DFT-PBE run on KS₄Cl (F4̄3m, No. 216), at 4.5 GPa finished: a-axis lattice constant = 8.869 Å, mass per unit volume = 1.931 g/cm3, ⟨dNN⟩ = 2.534 Å, mean distance between the S site and its first-shell neighbors = 2.315 Å